DFT results

PdPtSe₄ (space group #29) was studied in GGA-PBEsol, where its volume equals 19.3 A^3/atom. AsTe₂ (space group #12) ([100] axis strained uniaxially by -3%) was studied in r²SCAN+D3(BJ) (remark: doubtful: the k-points may have missed a band edge, or a crossing of bands), where its calculated lowest direct bandgap equals 0.501 eV.